Calculated properties

Compound, Space group, Case, Method, Result
CaSnSiO5, C2/c, -, r2SCAN, formation energy -2.75 eV per atom
Hf3Ge, P42/n, -, r2SCAN, density 12.47 g/cm³; energy above competing phases 19 meV/atom; cohesive energy 6.26 eV/atom; states at Fermi level 0.76 per eV per atom
TmPd2Si, Pnma, -, r2SCAN, density 9.99 g/cm³; energy above competing phases -8 meV/atom; states at Fermi level 0.31 per eV per atom
AcCu2Zn9, I41/amd, -, r2SCAN, volume 15.7 Å³ per atom
normal spinel Mg2SnO4, -, -, r2SCAN, shear modulus 73 GPa; Young's modulus 190 GPa
Rh5Al2As, Pbam, -, r2SCAN, density 9.74 g/cm³; energy above competing phases 47 meV/atom; cohesive energy 5.39 eV/atom; states at Fermi level 0.68 per eV per atom
Bi15InV16O64, I-4m2, -, PBEsol, magnetic moment 0.00 μB per atom
Nd2Ti2O5Se2, I4/mmm, -, r2SCAN+rVV10, formation energy -3.11 eV per atom
Ta24NbW7, Fm-3m, -, r2SCAN, volume 17.5 Å³ per atom
CaCd3O4, Cmmm, -, "HSE06 with spin-orbit coupling where it matters, over all directions", electron effective mass 0.22 electron masses
LiYGa4, P-6m2, -, r2SCAN, elongation of the equilibrium shape 1; flatness of the equilibrium shape 1.31; share of the equilibrium shape on its main form of face 38 %; mean surface energy of the equilibrium shape 1.08 J/m²; formation energy of a 5 nm particle -0.417 eV per atom; sphericity of the equilibrium shape 0.96
LiZrSb, P4/nmm, (110) surface, r2SCAN, work function 2.81 eV
Hf2TaGe2, P4/mbm, (211) surface, r2SCAN, adsorption energy of whole H2 in r2SCAN -0.67 eV
Ba3Ag3Cd2 (021), Cmcm, -, r2SCAN, surface energy 0.51 J/m²
ZrSeS2, P21/m, -, optB86b-vdW, density 4.39 g/cm³; energy above competing phases 59 meV/atom
Sc5Sb4S, I4/m, -, r2SCAN, mean surface energy of the equilibrium shape 0.52 J/m²; share of the equilibrium shape on its main form of face 66 %; flatness of the equilibrium shape 1.047; elongation of the equilibrium shape 1; sphericity of the equilibrium shape 0.81; formation energy of a 5 nm particle -1.165 eV per atom
Ba5(BO3)3Cl, C2221, -, r2SCAN, magnetic moment 0.00 μB per atom
InHf3N2, P63/mmc, dilute P solute, r2SCAN, heat of solution of P on N's site -0.83 eV; heat of solution of P on N's site at saturation 1.71 eV; change of volume by one atom of P on N's site 13.4 Å³
TiRh, P4/mmm, -, r2SCAN, shear modulus 53 GPa; Young's modulus 145 GPa
Sr2NiGe3 (110), Fmmm, ISPIN = 1, r2SCAN, surface energy 0.85 J/m²
ottemannite Sn2S3, -, -, "the study of doping limits (r2SCAN+rVV10, against HSE06's band edges)", n-type doping limit below the conduction-band bottom -0.079 eV; p-type doping limit above the valence-band top -0.04 eV
SrS3, Pc, -, r2SCAN, magnetic moment 0.00 μB per atom
Sc11Ga20MoO48, P1, -, r2SCAN, largest atomic moment 1.74 μB; magnetisation 0.04 T
NpTe3, Cmcm, (010) surface, r2SCAN+rVV10, surface energy 0.18 J/m²